Q: What does MACE-MPA-0 (machine-learned potential) give for Ga$_{3}$As$_{2}$N (No. 119)?
A: The volume is 19 Å3/atom.

Q: What does PET-OMat-S (machine-learned potential) give for Pb3Sn2Se3S2 (Cm)?
A: The volume is 28 Å3/atom.

Q: What does PET-OMat-S (machine-learned potential) give for LiGaSSe (Pmn21)?
A: The volume is 22 Å3/atom.

Q: What does r²SCAN give for SrMg$_{3}$ (No. 194)?
A: The volume is 30 Å3/atom.

Task: estimate the SevenNet-l3i5 (machine-learned potential) result for ordered Hf$_{0.5}$Ti$_{0.5}$SiO$_{4}$ (No. 119).
Answer: volume 10 Å3/atom

Task: estimate the GGA-PBE result for Sb$_{2}$STe$_{2}$ (No. 12).
Answer: volume 32 Å3/atom

Q: What does r²SCAN give for ordered Si$_{0.125}$Ge$_{0.875}$ (No. 215)?
A: The volume is 23 Å3/atom.

Q: What does MACE-MPA-0 (machine-learned potential) give for Cd$_{3}$AlGaSnO$_{8}$ (No. 8)?
A: The volume is 13 Å3/atom.